At the GGA-PBEsol level, an antimony dopant on a sulfur site (Sb(S)) (next to 5 Cd and 1 Sn) in Cd3SnS4 (P4/mmm) (1 in 16) shows a near-Fermi-level density of states (DOS, window half-width ≈ 0.4 eV) of 0.160 states/eV per atom.
At the r2SCAN+rVV10 level, V2Fe3Si (P63/mmc) (remark: doubtful: it includes the strain energy of another functional's geometry) shows a formation enthalpy of -0.2 eV/atom.
At the HSE level, the (110) surface of RuB (I41md) (5.0 Å film) shows a computed electronic band gap of 0.0 eV.
According to r²SCAN, a neutral native gold interstitial (Au(i)) in Sr2AuBi (P4/mmm) (32-atom cell, from the pure elements) has a formation enthalpy of -0.4 eV.
At the r²SCAN level, a (001)-oriented YScGa surface (Pnma) (8.2 Å film) shows a computed electronic band gap of 0.0 eV.
At the r²SCAN level, a tin dopant on an aluminum site (Sn(Al)) (next to 7 Ag and 5 Al) in Ag5Al7 (Cmmm) (14.3% Sn) shows a cell parameter a of 5.817 Å, a lattice parameter b of 17.91 Å, a cell length c of 3.966 Å, an average nearest-neighbor distance at the 12-coordinate dopant site of 2.984 Å and a ΔV_atom/V_atom of 5.121 %.
According to HSE, I substituting for S (site 3 of 3) in Cu3SbS4 (Pmn21) (1 in 16) has a substitution energy E_sub of 1.1 eV.
At the LDA level, a (010)-oriented Ag2InSe2S surface (Cc) (18.7 Å film) (remark: doubtful: it includes the strain energy of another functional's geometry) shows a surface energy per unit area of 0.6 J/m².
At the r²SCAN level, a (11-20)-oriented HfTiPd4Al2 surface (P-6m2) (10.6 Å film) shows a computed electronic band gap of 0.0 eV.
According to SevenNet-l3i5+D3(BJ) (machine-learned potential), a (100)-oriented MgCd2O3 surface (Cmc2_1) (5.3 Å film) has a surface energy per unit area of 1.1 J/m².
According to HSE, the (110) surface of Al2SiTe (I-42d) (10.5 Å film) has an electron affinity (EA) of 4.3 eV.
According to LDA, nickel(II) selenite (Pnma) (remark: not the ground state) has a total magnetic moment per atom of 0.4 Bohr magnetons per atom.